## adsorbed aniline on the bare (110) face of InAs, molecular adsorption, coverage 0.64 nm⁻²
r2SCAN+rVV10 results
shortest bond from adsorbate N to surface In: 2.49 Å
largest change in C-N bond length on adsorption: 0.035 Å
largest change in N-H bond length on adsorption: 0.015 Å